Simulation summary

HSE06 ΔSCF on r²SCAN geometries gives the Be<sub>B</sub>–Si<sub>B</sub> center in BN in F-43m (charge 0, atom: Si with 4 N at 1.65 to 1.69 Å, part of the defect) (remark: such values missed their lab check; the frozen core may make Si's shifts 10 to 20% too large) a Si 2p binding energy minus that of silicon substituting for boron in charge state +1 of -0.81 eV.
HSE06 on r²SCAN+rVV10 geometries predicts that beryllium- and germanium-codoped wurtzite AlN, with 12.5% and 12.5% of cation sites occupied, respectively (stress-free, one quasi-random Al36Be6Ge6N48 cell, uniform polarization reversal through the layered hexagonal structure) has a calculated band gap (at the transition state) of 3.23 eV.
RPBE on r²SCAN geometries gives the point defect Cd<sub>Ni</sub> in Ni<sub>3</sub>Si in Pm-3m (rich limits set by the pure elements or spontaneous vacancies, ignoring other compounds) (remark: not checked against measurements) a heat of solution of bulk cadmium at the Ni-rich limit of 2.04 eV and a heat of solution of bulk cadmium at the Si-rich limit of 1.47 eV.
HSE06 gives interstitially incorporated H close to where the SiO<sub>2</sub> film meets the 4H-SiC(11-20) substrate (6.8 Å into the 4H-SiC from interface 1, bonded to 1 C + 1 Si at charge +1, bonded to 4 Si at charge -1) (remark: one site in one model; a metastable level; its depth differs with its charge; this method missed its lab check) an E(0/-1) − E<sub>V</sub> in terms of the 4H-SiC valence band edge of 1.24 eV, a 0/-1 charge-transition level with respect to the 4H-SiC CBM, positive below it of 1.90 eV, a thermodynamic charge-state transition energy (0/-1) measured from the valence band top of amorphous SiO<sub>2</sub> of 3.62 eV and a depth of the (0/-1) defect level below the conduction band edge of amorphous SiO<sub>2</sub> of 3.86 eV.